crystal & symmetry & system & functional & change in volume [%] \\
\hline
WNi$_{2}$CoO$_{6}$ & R3, rhombohedral & P = 4 GPa & GGA-PBE & -2.405 \\
β-quartz GeO$_{2}$ & - & P = 6 GPa & DFT-LDA & -6.784 \\
NbNaO$_{2}$S & P4/mmm, tetragonal & P = 5 GPa & GGA-PBEsol & -3.327 \\
NbSnPb$_{2}$O$_{6}$ & P4/mmm, tetragonal & P = 5 GPa & DFT-LDA & -2.952 \\
CuPd2AuSn2 & P-3m1 & at 7.5 GPa & r²SCAN & -5.001 \\
one-dimensional long-period superstructure Cu$_{3}$Pd & P4/mmm, tetragonal & P = 3 GPa & GGA-PBEsol & -1.571 \\
NbOCl$_{3}$ & P4$_{2}$/mnm, tetragonal & P = 1.5 GPa & r2SCAN+D3(BJ) & -6.560 \\
Zn$_{3}$Cd$_{2}$SeTe$_{4}$ & R3m, rhombohedral & P = 1.5 GPa & r²SCAN & -2.905 \\
HfSi$_{3}$C$_{4}$ & P3m1, trigonal & P = 6 GPa & GGA-PBE & -3.035 \\
TiLi$_{2}$GeO$_{5}$ & P4/nmm, tetragonal & P = 15 GPa & GGA-PBEsol & -11.24 \\
Co$_{6}$MoW & P$\bar{6}$m2, hexagonal & P = 20 GPa & GGA-PBE & -6.223 \\
Ga$_{3}$P$_{2}$As & P3m1, trigonal & P = 6 GPa & GGA-PBEsol & -6.304 \\